First-principles data

Within r2SCAN, P at the Se position (PSe) in ordered ZnSe0.25S0.75 [P-43m] (an ordered alloy) (remark: this charge state isn't settled) is found to have a distance between P and its nearest neighbor S in the +1 charge state of 2.23 Å and a distance of the P atom from the lattice site, charge +1 of 0.84 Å.